Computed values

With GGA-PBEsol, we obtain for a nanosheet of WSeTe (+1.5% uniaxial strain along a shortest lattice vector) (remark: doubtful) an electron affinity χ of 3.9 eV. With SevenNet-0+D3(BJ) (machine-learned potential), we obtain for tetragonal lanthanum yttrium aluminum oxide (LaYAl2O6) in I-42m (+0.8% uniaxial strain along [100]) a strain-induced change in total energy of 0.544 meV per atom and a uniaxial tensile stress (negative in compression) of 2.050 GPa.